Computed values

At the GGA-PBEsol level, HfMn₆Sn₆ in P6/mmm (without spin polarization) (remark: doubtful) shows an average DOS within approximately ±0.4 eV of the Fermi level of 1.681 states/eV per atom.

According to GGA-PBEsol, Cu₃NbTi in I4mm (strained +0.75% in shear between [110] and [001]) has an average DOS within approximately ±0.2 eV of the Fermi level of 0.606 states/eV per atom, a near-E_F spin polarization of 0.37 %, a largest atomic spin magnetic moment of 0.186 μ_B, an elastic strain energy of 0.194 meV/atom and a shearing stress of 0.601 GPa.

According to GGA-PBEsol, ordered Sc₀.₄In₀.₄Ga₀.₂N in Cm has a transverse acoustic velocity v_T in polycrystalline form of 3.992 km s⁻¹ and a Debye temperature (elastic) of 587.6 K.

According to r²SCAN, a 2D form of tin monosulfide has an electron affinity (EA) of 3.63 eV.

According to GGA-PBEsol, ordered PdNiSi₀.₅Ge₁.₅ in Pm (-3% biaxial strain parallel to (001)) has a calculated band gap of 0.00 eV.

At the GGA-PBE level, B2 RuTa in Pm-3m (remark: without LO-TO splitting) shows a highest phonon wavenumber at q = 0 (without LO–TO splitting) of 135 1/cm.

According to GGA-PBE, TiNbAl6 in C2/m has an average DOS within approximately ±0.2 eV of the Fermi level of 0.329 states/eV per atom.

At the r2SCAN+rVV10 level, GaLi₂SbZn₂ in Pm (-1.2% biaxial strain parallel to (001)) shows an average DOS within approximately ±0.4 eV of the Fermi level of 0.151 states/eV per atom.

According to GFN1-xTB (tight binding), CoIrNi₂Si₄ in Pm (-1.5% biaxial strain parallel to (001)) (remark: doubtful: it relaxed to a cell whose proportions differ from the given one's by over 8%) has an elastic strain energy of 3.702 meV/atom and an average of the two in-plane principal stresses (tension taken as positive) of -2.925 GPa.

According to GGA-PBE, B₃CoMn in Cmcm has a heat of formation of -0.33 eV atom⁻¹.

At the GGA-PBEsol level, rocksalt cadmium telluride in Fm-3m (+0.5% biaxial strain parallel to (001)) shows a mean magnitude of the group velocity on the Fermi surface of 5.549 10⁵ m/s, an elastic strain energy of 0.356 meV/atom and an average of the two in-plane principal stresses (tension taken as positive) of 0.549 GPa.

At the GGA-PBEsol level, ordered NaTa₀.₅Nb₀.₅O₃ in Fm-3m (pressurized to 12 GPa) shows a lowest zone-center optical phonon frequency (negative if imaginary) of -177.3 1/cm.

At the GGA-PBEsol level, luberoite (Pt₅Se₄) (-4.5% biaxial strain parallel to (001)) shows an average DOS within approximately ±0.4 eV of the Fermi level of 0.299 states/eV per atom, an elastic strain energy of 62.91 meV/atom and an average of the two in-plane principal stresses (tension taken as positive) of -12.92 GPa.

At the GGA-PBEsol level, Ni₂Si₃Sm in P6/mmm shows a mean atomic volume of 14.2 Å^3/atom.

According to PET-OMat-S (machine-learned potential), BIn₂Sb₃ in I-4m2 has a polycrystalline shear modulus in the Voigt-Reuss-Hill approximation of 22.93 GPa, an aggregate Young's modulus Y (VRH) of 59.57 GPa, an elastic modulus C11 of 77.44 GPa, an elastic modulus C12 of 29.77 GPa, an elastic modulus C13 of 37.61 GPa and an elastic modulus C33 of 80.95 GPa.

At the GGA-PBEsol level, CuPt-ordered InAs₀.₅Sb₀.₅ in R3m (remark: doubtful) shows an average DOS within approximately ±0.2 eV of the Fermi level of 0.034 states/eV per atom.

According to PBE+D3(BJ), Mo₂S₆W in Cm (+3% biaxial strain in (001), no Poisson relaxation) has an orientationally averaged effective hole mass (harmonic average) of 0.823 m0, an elastic strain energy of 25.96 meV/atom and an average of the two in-plane principal stresses (tension taken as positive) of 7.842 GPa.

At the PET-OMAD-S (machine-learned potential) level, HfN₃NbZr in Imm2 (-0.8% biaxial strain parallel to (001)) shows a mean atomic volume of 11.1 Å^3/atom.

At the GGA-PBE level, AlO₆ScY₂ in P4/mmm shows a calculated band gap of 2.44 eV.

At the GLLB-SC level, ordered Ge₁.₅Si₁.₅N₄ in C2 shows a calculated minimum direct band gap of 4.795 eV.

At the GGA-PBEsol level, Al₂Hg₃S₆ in R3 shows a mean atomic volume of 24.0 Å^3/atom.

According to GGA-PBE, BaCdOSe in Cmcm has a mean atomic volume of 23.9 Å^3/atom.

At the GGA-PBE level, Li₂NbO₆P in R3 shows a mean atomic volume of 9.8 Å^3/atom.

According to r²SCAN, PaC in Fm-3m has an average DOS within approximately ±0.2 eV of the Fermi level of 0.782 states/eV per atom and a mean magnitude of the group velocity on the Fermi surface of 4.641 10⁵ m/s.